| Formula | Space group | System | Method | Remark | Result |
|---|---|---|---|---|---|
| SrYF5 | C2/c | Hf on Y's site | r2SCAN with HSE06 band edges | - | zero-phonon energy for hole capture at a centre of charge 0 7.83 eV; relaxation energy for hole capture in charge state 0 1.66 eV; mean energy of the phonons coupled to hole capture by a centre of charge 0 50 meV; Huang–Rhys factor S (lower bound, hole capture, q = 0) 33.2; classical barrier ΔEb for non-radiative hole capture in the 0 charge state 5.75 eV; peak emission energy Eem for hole capture at charge 0 (if radiative) 6.17 eV |
| Tm6UO12 | R-3 | Nb-on-U substitution | r2SCAN with HSE06 band edges | - | zero-phonon transition energy for electron capture by the q = 0 defect 2.79 eV; Franck–Condon relaxation energy on electron trapping by the 0 charge state 1.19 eV; mean phonon energy ħω for electron capture at q = 0 47 meV; HR factor S, lower limit (e⁻ capture, charge state 0) 25.2; classical electron capture barrier ΔEb (initial charge 0) 0.54 eV; vertical emission energy for radiative electron capture by the 0 state 1.60 eV |
| Mg6ZrO8 | Fm-3m | Cl on O's site, site 24e at 0.24 0 0 | r2SCAN with HSE06 band edges | further charges may be stable; The perfect crystal gains by a distortion that a defect or a carrier set off in another calculation, so it is probably unstable at 0 K, and these numbers are for the undistorted form | zero-phonon energy for hole capture at a centre of charge 0 4.54 eV; relaxation energy for hole capture in charge state 0 1.19 eV; mean energy of the phonons coupled to hole capture by a centre of charge 0 70 meV; Huang–Rhys factor S (lower bound, hole capture, q = 0) 17.1; classical barrier ΔEb for non-radiative hole capture in the 0 charge state 2.35 eV; peak emission energy Eem for hole capture at charge 0 (if radiative) 3.35 eV |
| Sr2Al6O11 | Pnnm | vacant Sr site, at (x, y, z) = (0.04, 0.15, 0), Wyckoff 4g | r2SCAN with HSE06 band edges | further charges may be stable | zero-phonon transition energy for electron capture by the q = -1 defect 4.20 eV; Franck–Condon relaxation energy on electron trapping by the -1 charge state 1.44 eV; mean phonon energy ħω for electron capture at q = -1 73 meV; HR factor S, lower limit (e⁻ capture, charge state -1) 19.8; classical electron capture barrier ΔEb (initial charge -1) 1.32 eV; vertical emission energy for radiative electron capture by the -1 state 2.76 eV |